First-principles data

Compound & Symmetry & Case & Method & Remark & Total magnetic moment per atom [μ_B/atom] \\
\hline
WIrCoCu & F-43m & - & LDA & - & 0.2 \\
monoclinic Sr$_4$CrFeO$_6$ & C2/m & ε_[001] = -1.6%, uniaxial & HSE06 & - & 0.2 \\
trigonal MoZrVS$_6$ & P3m1 & - & LDA & - & 0.1 \\
tetragonal NaMnAsO$_4$ & I$\bar{4}$ & magnetic configuration: parallel & PBEsol+SOC & - & 0.7 \\
MnZn3Pt12 & Im-3m & - & LDA & - & 0.2 \\
orthorhombic Fe$_3$CoPtNi$_7$ & Pmmm & - & HSE12s & doubtful: the cell isn't fully relaxed & 1.6 \\
rhombohedral H$_4$MnAs$_3$NS$_6$ & R3 & +2.25% biaxial strain parallel to (0001), zero out-of-plane strain & HSE06 & - & 0.3 \\
Pb2CuWO6 & #225 & on the lattice of Pb2MnWO6 & r2SCAN & - & 0.1 \\
UCu2P2O10 & C2/m & +3% biaxial strain in the (010) plane & r2SCAN & - & 0.0 \\
trigonal Sc$_2$MnRh$_3$ & P$\bar{3}$m1 & - & LDA & - & 0.7 \\
tetragonal CoGaGe & P4/nmm & - & PBEsol & - & 0.2 \\
tetragonal CeMnNiGe$_2$ & I$\bar{4}$m2 & - & MS-PBEl & - & 0.9 \\